Calculated properties

Formula, Case, Method, Remark, log10 of the reaction rate per free site in s⁻¹ from the gas phase at 1 Torr and 25 °C, log10 of the reaction rate per free site in s⁻¹ from the gas phase at 1 Torr and 250 °C, log10 of the reaction rate per free site in s⁻¹ from the gas phase at 1 Torr and 600 °C
"Si(100)-(2×1), with one Cl on each dimer atom", "etch step (*Si)2(*SiCl)SiCl + HCl(g) → (*Si)(*SiCl)SiCl2 + *SiH (HCl breaking the Si-Si back bond; biaxially strained by -2%), 1.14 nm² cell", transition-state theory on RPBE//r2SCAN+rVV10, r2SCAN+rVV10 missed its lab check on barriers; a higher saddle may lie on the way; a lower path may exist, -38.5, -20.7, -11.2